(0 0 1)-oriented tetragonal Hf8Al surface (I4/mmm, #139), thickness t = 4.3 Å; MS-PBEl; average DOS within approximately ±0.2 eV of the Fermi level: 0.944 states/eV per atom
(1 1 0)-oriented tetragonal Zr3Mn2Au surface (P4/mmm, #123), thickness t = 8.9 Å; PBEsol; average DOS within approximately ±0.2 eV of the Fermi level: 1.107 states/eV per atom; spin polarisation near the Fermi level: -39.28 %; maximum site-projected spin moment: 2.053 μB
BaPdAgZn, film, in (11-20) orientation,, thickness ~9 Å, Cu replacing the outermost Ag atoms; mBEEF; average DOS within approximately ±0.2 eV of the Fermi level: 0.356 states/eV per atom
Ca2AgCu2 (C2/c), (010) surface, 11.1 Å film; HISS; average DOS within approximately ±0.2 eV of the Fermi level: 0.421 states/eV per atom
tetragonal LaPtAlSi2 (I4mm, #107); r2SCAN; average DOS within approximately ±0.2 eV of the Fermi level: 0.329 states/eV per atom
rhombohedral HfZr2MoC4 (R3m, #160); r2SCAN+SOC; average DOS within approximately ±0.2 eV of the Fermi level: 0.221 states/eV per atom
hexagonal UIrSn (P-62m, #189); LDA; average DOS within approximately ±0.2 eV of the Fermi level: 1.951 states/eV per atom; spin polarisation near the Fermi level: 87.54 %; maximum site-projected spin moment: 1.831 μB
TaWMo2C4 (P3m1), (11-20) surface, 7.3 Å film; vdW-DF-cx; average DOS within approximately ±0.2 eV of the Fermi level: 0.582 states/eV per atom
tetragonal Sc5ZrIn4 (P4/mmm, #123); r2SCAN; average DOS within approximately ±0.2 eV of the Fermi level: 0.764 states/eV per atom
(1 1 0)-oriented tetragonal PtAg3Zn4 surface (P4/mmm, #123), thickness t = 10.2 Å; optPBE-vdW (remark: doubtful); average DOS within approximately ±0.2 eV of the Fermi level: 0.372 states/eV per atom
(1 1 0)-oriented cubic MnCu2Ga surface (Fm-3m, #225), thickness t = 4.1 Å; PBEsol; average DOS within approximately ±0.2 eV of the Fermi level: 0.529 states/eV per atom; maximum site-projected spin moment: 3.799 μB
tetragonal Nb4W5 (I4/mmm, #139); r2SCAN; average DOS within approximately ±0.2 eV of the Fermi level: 0.573 states/eV per atom